At the r2SCAN level, the B–Cl complex (B_C–Cl_C) in 4H-silicon carbide (4H polytype, charge 0, C1 symmetry, atom: the defect's B, with 4 Si as neighbours) shows a highest local vibrational mode (LVM) frequency with only this atom allowed to move of 885 cm-1, a ν̃_E (intermediate-stiffness axis, all other atoms fixed) of 821 cm-1 and an Einstein-oscillator wavenumber ν̃_E for one atom vibrating along its axis of smallest force constant in an otherwise rigid lattice of 749 cm-1. At the RPBE at r²SCAN's lattice level, C substituting for O (C_O) in alpha-quartz silicon dioxide (P3221, no. 154) (charge 0, C1 symmetry, atom: the defect's C, with 2 Si as neighbours) shows a highest local vibrational mode (LVM) frequency with only this atom allowed to move of 990 cm-1. At the r2SCAN level, the Ge–N complex (Ge_Si–N_Si) in diamond cubic silicon (charge 0, C3v symmetry, atom: the defect's N, with 3 Si as neighbours) shows a highest local vibrational mode (LVM) frequency with only this atom allowed to move of 595 cm-1, a ν̃_E (intermediate-stiffness axis, all other atoms fixed) of 589 cm-1 and an Einstein-oscillator wavenumber ν̃_E for one atom vibrating along its axis of smallest force constant in an otherwise rigid lattice of 312 cm-1. According to PBEsol at r²SCAN's lattice, N substituting for O (N_O) in monoclinic hafnia (P21/c, no. 14) (charge -1, at a 4-fold site of O, C1 symmetry, atom: the defect's N, with 4 Hf and 2 O as neighbours) has a highest local vibrational mode (LVM) frequency with only this atom allowed to move of 660 cm-1.